CdZn5S6 (R3), +4.5% uniaxial strain along [11-20], other dimensions held by r2SCAN -> hole effective mass mh* harmonically averaged over directions 0.486 m0, strain energy 14.08 meV atom⁻¹, axial stress under uniaxial loading (tensile positive) 4.951 GPa